Calculated properties

1. CuAgB₂Se₄ (P-1): optB88-vdW (remark: doubtful: it includes the strain energy of another functional's geometry) alloy formation enthalpy from the C2/m parent compounds CuBSe₂ and AgBSe₂ 1.347 meV atom⁻¹